Simulation summary

A vacant O site in cubic Ge1 Hf3 O8 [P-43m, No. 215] (atomic position 4e: 0.7, 0.7, 0.7) was studied in DD-RSH-CAM (remark: further charges may be stable), where its transition level above valence band (+2/0) equals 3.69 eV and its transition level below conduction band (+2/0) equals 3.51 eV.

Antisite La on the Sr sublattice in Ruddlesden-Popper SrLa2Al2O7 [I4/mmm, No. 139] (under the most favorable growth conditions for the defect) was studied in r2SCAN with HSE06 band edges (remark: further charges may be stable), where its formation energy with Fermi level at valence band top (charge +1) equals -3.99 eV and its formation energy with Fermi level at valence band top (charge 0) equals 0.36 eV.

Within DFT-r2SCAN, a random mixed crystal of Ca2Ge0.375Si0.625O4 [Pnma, No. 62] is found to have an energy of formation of -3.13 eV per atom.

A (1 1 2) slab of tetragonal Cu1 F4 Sr1 [I4/mcm, No. 140] (F termination above 2 F, F and Sr2Cu2) was studied in DFT-r2SCAN, where its outer atoms move out from slab middle (F) equals -0.11 Å.

A substitutional F impurity at the O site in monoclinic Ba1 O9 Rb1 Sc1 Si3 [P21/c, No. 14] (Wyckoff site 4e at 0.1, 0.71, 0.0, growth conditions giving the lowest defect formation energy) was studied in r2SCAN with HSE06 band edges, where its formation energy with Fermi level in mid gap equals -0.09 eV.

A (1 1 0) slab of tetragonal Al8 Si1 [I4/mmm, No. 139] (3 Al termination above Al2Si) was studied in DFT-r2SCAN, where its outer atoms move out from slab middle (Al) equals 0.06 Å.

Within DFT-HSE06, a substitutional W impurity at the Ta site in sulvanite-type Cu3TaS4 [P-43m, No. 215] is found to have a transition level above valence band (+1/0) of 1.67 eV, a transition level below conduction band (+1/0) of 1.25 eV, a transition level above valence band (0/-1) of 2.65 eV and a transition level below conduction band (0/-1) of 0.27 eV.

A substitutional Br impurity at the Cl site in triclinic C8H14ClGaN6S2 [P-1, No. 2] (host decomposition products as atomic reservoirs) was studied in r2SCAN+rVV10 with HSE06 band edges, where its formation energy with Fermi level in mid gap equals -0.01 eV.

In experiments on SiC (6H, P63mc), the defect level above the valence band is 0.23 eV (for Al, acceptor). In experiments on SiC (phase not stated), the defect level above the valence band is 198 meV (for Al, acceptor, hexagonal site). Within r2SCAN with HSE06 band edges, a substitutional Al impurity at the Si site in 21R-SiC [R3m, No. 160] (site at 0 0 0.24, multiplicity 3, Wyckoff letter a) (remark: further charges may be stable) is found to have a transition level above valence band (0/-1) of 0.53 eV and a transition level below conduction band (0/-1) of 2.20 eV.

The complex formed by a substitutional Se impurity at the As site and a substitutional Te impurity at the As site in As1 Ga1 was studied in DFT-HSE06 (remark: shallow levels aren't counted), where its only stable charge equals 2 e.

A random alloy of Co1.5Rh0.5MnSn [Fm-3m] was studied in DFT-r2SCAN, where its energy of formation equals -0.25 eV per atom.

A substitutional F impurity at the O site in orthorhombic Mg1 Nb2 O6 [Pbcn, No. 60] (on the 8d position, fractional coordinates 0.08, 0.12, 0.59) was studied in r2SCAN with HSE06 band edges, where its unpaired electrons (charge +1) equals 0.00, its unpaired electrons (charge 0) equals 1 and its unpaired electrons (charge -1) equals 0.00.

A (11-20) slab of trigonal Cd1 Hg1 Te2 [P3m1, No. 156] (Cd1 Hg1 Te2 termination above Cd1 Hg1 Te2, from the bulk band edges) was studied in DFT-HSE06, where its ionization potential equals 5.38 eV.

A random mixed crystal of Nb0.5Zr0.5B2 [P6/mmm, No. 191] was studied in DFT-r2SCAN, where its mixing energy equals 3.7 meV/atom, its interaction parameter equals 0.044 eV per shared site, its density equals 6.47 g/cm³ and its volume above Vegard's law equals -0.2 %.

Within DD-RSH-CAM, a vacant Se site in monoclinic Cu2 Hg1 Se1 Si1 Te3 [Cm, No. 8] is found to have a transition level above valence band (0/-1) of 0.78 eV, a transition level below conduction band (0/-1) of 0.11 eV, a transition level above valence band (-1/-2) of 0.89 eV and a transition level below conduction band (-1/-2) of 0.00 eV.

Within r2SCAN with HSE06 band edges, a substitutional Be impurity at the B site in triclinic B2 Mo1 O9 Pr2 [P-1, No. 2] (2i site at (0.24, 0.75, 0.84), under the growth conditions most favorable for the defect) is found to have a formation energy with Fermi level at valence band top (charge +1) of 1.12 eV, a formation energy with Fermi level at valence band top (charge 0) of 2.38 eV and a formation energy with Fermi level at valence band top (charge -1) of 3.63 eV.

A dilute substitutional O impurity at the B site in orthorhombic B1 Ir1 Pd1 [Fdd2, No. 43] was studied in DFT-r2SCAN (remark: with a chemical potential of -0.81 eV for the replaced atom), where its heat of solution from its element equals 1.96 eV.

A random mixed crystal of Sr0.25Ca0.75Ta2O6 [Pnma, No. 62] was studied in DFT-r2SCAN, where its volume equals 12.6 Å³ per atom.

Within r2SCAN+rVV10, a (3 3 -1) slab of monoclinic Mg3 Se2 Te1 [Cc, No. 9] (Mg2TeSe2 termination above Mg, from the bulk band edges) is found to have an electron affinity of 3.28 eV.

Within DFT-HSE06, a substitutional Co impurity at the Ta site in orthorhombic Cu1 Rb2 Se4 Ta1 [Fddd, No. 70] is found to have a transition level above valence band (-2/-3) of 2.90 eV and a transition level below conduction band (-2/-3) of 0.01 eV.

Within r2SCAN+rVV10, the (201) surface of La4Se3S [Cmmm] (ending in La over La2Se3S) is found to have an outer atoms move out from slab middle (La) of -0.24 Å.

A (1 0 0) slab of tetragonal Ca1 Ir1 Si3 [I4mm, No. 107] (Ca1 Ir1 Si3 termination above Ca1 Ir1 Si3) was studied in DFT-r2SCAN, where its tensile surface stress averaged over directions equals 1.5 N/m.

Within DFT-r2SCAN, a random alloy of WNiB [I4/mcm] is found to have a volume of 10.6 Å³ per atom.

A vacant O site in orthorhombic Ag1 Au1 Ba4 O6 [Cmcm, No. 63] (Wyckoff position 8f (0, 0.27, 0.61), at the chemical potential limit most favorable to the defect) was studied in r2SCAN with HSE06 band edges (remark: further charges may be stable), where its formation energy with Fermi level in mid gap equals 1.11 eV.